Calculated properties

At the ωB97X-D3(BJ) level, gaseous V(NtBu)F3⁻ (doublet, anion of: (tert-butylimido)trifluorovanadium) shows a ∠(F–V–N)_max of 118 degrees.